Simulation summary

DFT-r2SCAN gives W transport along the Σ11 (113)/[1-10] symmetric tilt grain boundary in face-centred cubic Rh (remark: this method missed its lab check) a migration barrier of the pair of substitutional W and a vacancy on Rh sites (along [1-10]) of 1.15 eV and a migration barrier of the pair of substitutional W and a vacancy on Rh sites (along [33-2]) of 2.13 eV.